With ωB97M-V/SMD//B3LYP-D4, we obtain for the aqueous cleavage of the Si-N bond of SiF3-NHSiH3 (a cluster model of silicon nitride) by HF with acetic acid (3 further explicit waters, etchant at 1 mol/L, its parts already together, associative path) (remark: this method missed its lab check) an electronic energy of the third intermediate relative to the separated reactants (adduct) of -136.6 kJ/mol, an electronic energy of the fourth transition state relative to the separated reactants (Si-N breaks and H transfer) of -78.5 kJ/mol and an electronic energy of the product complex relative to the separated reactants of -133.1 kJ/mol. Calculations on a surface Al atom (bonded to 3 O, and to C of the adsorbate; 0.6 Å above the adsorbate-free surface's top heavy atom; one of 2 alike) beside reacted AlEt3 (split into C2H5Al (on O) and 2 × C2H5 (on Al)) on clean α-Al2O3(0001) surface (at a coverage of 0.73/nm²) with r2SCAN ΔSCF on r2SCAN+rVV10 geometries (remark: its lab check passed, but had no case like this; other products may be lower) yield a core-level Al 2p3/2 binding-energy shift (relative to the substrate's own line) of -1.24 eV, an initial-state part of the Al 2p3/2 shift (relative to the substrate's own line) of -1.46 eV and a final-state (screening) part of the Al 2p3/2 shift (relative to the substrate's own line) of 0.22 eV. With B3LYP-D4/C-PCM, we obtain for the second transition state in the aqueous oxidation of the Si-Si bond of Si(AsH2)(SiH3)(OH)-SiH3 (a cluster model of silicon with arsenic) by H2O2 (3 further explicit waters, etchant at 1 mol/L, multistep oxidation; at this point: Si-O forms, Si-Si breaks, O-O breaks and H transfer) a Si-Si distance (bond to the leaving group) of 2.480 Å and a magnitude of the imaginary frequency of 395 cm-1. With r2SCAN, we obtain for interstitial H in non-crystalline Ga-Zn oxide of metal ratio Ga:Zn = 1:5 (independent structural model 2 with 150 atoms) (remark: a learned potential made the glass; the activation energy is too high, to judge by measurements) a long-range migration barrier from the deepest site (charge +1) of 1.29 eV. Calculations on an O atom (bonded to 1 In, 1 Ga and 2 Zn at 1.90 to 2.23 Å) in amorphous InGaZnO4 (cooled at 270 K/ps) (defect-free, quenched sample 1) with LAK on r2SCAN geometries (remark: such values missed their lab check; a learned potential made the glass) yield a quadrupole coupling C_Q of ¹⁷O of -1.95 MHz. With ωB97M-V//ωB97X-D3(BJ), we obtain for gaseous FeCpEt(CO) (name: carbonyl(cyclopentadienyl)(ethyl)iron) (remark: a ground state's spin is unsure) an electronic energy of the triplet relative to the singlet of 0.06 eV. With ωB97M-V/SMD//B3LYP-D4, we obtain for the aqueous cleavage of the Si-O bond of Si(OH)-O at a corner of the cage Si4O6, whose other corners bear H (a cluster model of SiO2) by F⁻ (3 further explicit waters, etchant at 1 mol/L, associative path) (remark: this method missed its lab check) a Gibbs energy barrier at 25 °C (largest rise from the reactants or any minimum reached first) of 31.3 kJ/mol, a log10 of the Eyring rate per bond in s⁻¹ (25 °C, 1 mol/L of etchant) of 7.3 and a log10 of the second-order Eyring rate constant per bond in L mol⁻¹ s⁻¹ (25 °C, dilute limit) of 7.3. With DD-RSH-CAM, we obtain for Cl_F in α-aluminum fluoride (remark: the host's gap may be too wide) a transition level above valence band (+1/0) of 5.34 eV and a transition level below conduction band (+1/0) of 10.18 eV. Calculations on Al/W2N(001) (single adatom, clean surface, tetragonal β-Mo2N structure type) with rev-vdW-DF2 (remark: the surface is metastable, as it has a lower form) yield a distance to the nearest W atom (at its lowest site) of 2.67 Å, a height above the clean surface's outermost atom (at its lowest site) of 1.40 Å, a Bader charge (at its lowest site) of 0.71 e and a magnitude of its Hirshfeld spin moment (at its lowest site) of 0.00 μB. With harmonic transition-state theory on optB88-vdW//rev-vdW-DF2, we obtain for the reaction Rh(Me-amd)(CO)2* + H* → Rh(CO)2* + HMe-amd* on Si-terminated MnP-type RhSi(011) (axes b < a < c) (HMe-amd: N,N'-dimethylacetamidine, Me-amd: N,N'-dimethylacetamidinate) (remark: the same calculation in rev-vdW-DF2 missed its lab check on barriers) a log10 of the forward rate constant in s⁻¹ (200 °C, per site at unit coverages) of 6.6, a log10 of the forward rate constant in s⁻¹ (300 °C, per site at unit coverages) of 7.6, a log10 of the forward rate constant in s⁻¹ (400 °C, per site at unit coverages) of 8.4 and a log10 of the backward rate constant in s⁻¹ (300 °C, per site at unit coverages) of 2.5. With r2SCAN-D4//ωB97X-D3(BJ), we obtain for the removal of OAc from gaseous Ru(OAc)2 to leave Ru(OAc) (remark: not checked against measurements) a bond dissociation energy at 0 K of 4.47 eV. With PBEsol, we obtain for the band of the Si-H stretch of SiH bonded to Ge and two Si (one mode per cell) at the reacting site after the step GeH4(g) → GeH3* + H* (at the two atoms of one dimer (bare Si and bare Ge)) on Si (001) (2×1 phase, H-capped elsewhere) (cell area 2.4 nm²) (remark: the product may have lower forms) a mean length of the stretching bonds of 1.507 Å.